Calculated properties

LaThN2I (P21/m) was studied in r2SCAN, where its lowest ω$_{opt}$(Γ) (< 0 if imaginary) equals 36.27 cm^-1.
Within rVV10, Mo₂TiWTe₈ (Pmm2) (under an applied pressure of 1.5 GPa) is found to have a lowest ω$_{opt}$(Γ) (< 0 if imaginary) of 26.47 cm^-1.
CsAgLi$_2$Sn$_2$S$_4$ (Cm, #8) was studied in r2SCAN, where its lowest ω$_{opt}$(Γ) (< 0 if imaginary) equals 32.18 cm^-1, its orientationally averaged electronic relative permittivity ε$_r$,∞ equals 4.919 and its isotropically averaged refractive index n(λ → ∞) equals 2.218.
TlBiSTe (R3m, #160) was studied in LDA, where its lowest ω$_{opt}$(Γ) (< 0 if imaginary) equals 49.75 cm^-1.
MgBeZn$_2$Te$_4$ (R3m, #160) was studied in HISS, where its lowest ω$_{opt}$(Γ) (< 0 if imaginary) equals 35.52 cm^-1.
chalcopyrite CdGeP2 (I-42d) was studied in HSE06, where its lowest ω$_{opt}$(Γ) (< 0 if imaginary) equals 66.84 cm^-1.
Within PBEsol, K$_2$ScInO$_4$ (P2/m, #10) (on the lattice of K2TlInO4) is found to have a lowest ω$_{opt}$(Γ) (< 0 if imaginary) of 89.92 cm^-1, an orientationally averaged electronic relative permittivity ε$_r$,∞ of 4.040 and an isotropically averaged refractive index n(λ → ∞) of 2.010.
Ba$_2$RuRhPb$_2$ (P$\bar{4}$m2, #115) was studied in PBEsol, where its lowest ω$_{opt}$(Γ) (< 0 if imaginary) equals 52.68 cm^-1.
ScCu$_4$In (F$\bar{4}$3m, #216) (+0.8% uniaxial strain along [001]) was studied in PET-OMat-S (machine-learned potential), where its lowest ω$_{opt}$(Γ) (< 0 if imaginary) equals 98.63 cm^-1.
Within optB88-vdW, BaMgAl$_3$ (I$\bar{4}$m2, #119) is found to have a lowest ω$_{opt}$(Γ) (< 0 if imaginary) of 106.4 cm^-1.
rhombohedral BFO was studied in MACE-MPA-0 (machine-learned potential), where its lowest ω$_{opt}$(Γ) (< 0 if imaginary) equals 82.22 cm^-1.
Ba2ScO3 (Immm) (+0.75% uniaxial strain along [001]) was studied in PBEsol, where its lowest ω$_{opt}$(Γ) (< 0 if imaginary) equals 83.21 cm^-1.
Within HSE06, Y2Sc2Se3S (Pm) is found to have a lowest ω$_{opt}$(Γ) (< 0 if imaginary) of 99.85 cm^-1.
Within PET-OMat-S (machine-learned potential), BaRuTe (P-6m2) is found to have a lowest ω$_{opt}$(Γ) (< 0 if imaginary) of 54.99 cm^-1.
Within PET-OMat-S (machine-learned potential), MgCdSn$_2$Sb$_4$ (I$\bar{4}$, #82) is found to have a lowest ω$_{opt}$(Γ) (< 0 if imaginary) of 29.75 cm^-1.
LaTeBr (P4/nmm, #129) was studied in PBEsol, where its lowest ω$_{opt}$(Γ) (< 0 if imaginary) equals 58.76 cm^-1, its average lattice thermal conductivity at 300 K equals 2.848 W/m-K, its lattice thermal conductivity κ$_⊥$ (normal to c) at 300 K equals 3.052 W/m-K, its κ$_{ph}$ ∥ c at 300 K equals 2.441 W/m-K and its direction-averaged lattice contribution to the thermal conductivity at 300 K with every element isotopically pure equals 2.874 W/m-K.